DFT results

With r2SCAN on r2SCAN+rVV10 geometries, we obtain for a surface O atom (bonded to Si, and to Si of the adsorbate; 0.3 Å below the adsorbate-free surface's top heavy atom) beside the adsorbed product of the step O-Si(nPr)(OMe)2* + H2O → O-Si(OH)(OMe)2* + C3H8 (earlier: Si(nPr)(OMe)3 binds at O-H and loses OMe as MeOH) on α-cristobalite SiO2(101) with 4.9 single silanols per nm² (coverage 0.61 per nm²) (remark: the product may have lower forms) a Bader charge on O in the ground state of -1.63 e and a Q_Bader of O (final state, incl. core-hole charge) of -0.91 e.

Calculations on an O atom (in C2H6AlO; bonded to H and Al; accepting an H bond from O) of the adsorbed product of the step O-AlEt2* + H2O → O-AlEt(OH)* + C2H6 (earlier: AlEt3 monomer binds at O-H and loses Et as C2H6) on hydroxylated (0001) surface of α-Al₂O₃ with a bridging OH density of 15.3 nm⁻² (coverage 0.73 per nm²) with r2SCAN on r2SCAN+rVV10 geometries (remark: the product may have lower forms) yield a Bader charge on O in the ground state of -1.45 e, a Q_Bader of O (final state, incl. core-hole charge) of -0.83 e and a change in adsorbate Bader electron population from the ground state to the core-hole state (overestimates electron transfer) of 0.12.

Calculations on the point defect P_O in monoclinic hafnia in P2₁/c (charge +1, on the O site with 3 Hf at 2.04 to 2.14 Å, atom: O with 1 P at 1.78 Å and 3 Hf at 2.11 to 2.23 Å, 1.8 Å from the defect) with r²SCAN yield a ground-state Bader charge of O of -1.37 e and a Bader charge difference Δq of O (defective minus pristine crystal) of -0.08 e.